First-principles data

CdO2Sr [Cmmm, orthorhombic], compare: structure; BEEF-vdW against the same structure; energy in BEEF-vdW above the lower structure in its try's report: 12 meV per atom